Simulation summary

| Compound | Space group | Case | Method | Remark | Result |
|---|---|---|---|---|---|
| wurtzite AlN | P63mc | Hf on Al's site next to Hf on Al's site, charge -1, spin 1/2, about Cs symmetry, nucleus: N with 2 Al at 1.77 to 1.83 Å and 2 Hf at 2.09 Å, 2.09 Å from the atom with the most spin | DD-PBE0 on HSE06 geometries | the sign means little, as η is near 1 | quadrupole coupling eQVzz/h of ¹⁴N -0.77 MHz |
| wurtzite GaN | P63mc | Mn on Ga's site next to a vacancy of Ga, charge +1, spin 2, about C1 symmetry, nucleus: N with 3 Ga at 1.93 Å, 3.89 Å from the atom with the most spin | r²SCAN on HSE06 geometries | a state with opposed spins is lower; the ground state is unsure | quadrupole coupling eQVzz/h of ¹⁴N 3.60 MHz; net spin on the atom (in its Voronoi cell) 0.772 electrons |
| hexagonal BN | - | complex formed by the nitrogen vacancy and aluminum replacing boron (VN–AlB), at the measured lattice, charge 0, spin 1/2, about C2 symmetry, nucleus: N with 3 B at 1.43 to 1.46 Å, 1.43 Å from the atom with the most spin, mean of 2 alike | r²SCAN on HSE06 geometries | - | quadrupole coupling eQVzz/h of ¹⁴N -0.40 MHz; net spin on the atom (in its Voronoi cell) 0.003 electrons |